First-principles data

| crystal | space group | method | CBM effective mass [m0] |
|---|---|---|---|
| In₃Ga₃SeTe₅ | Cm | mBEEF | 0.23 |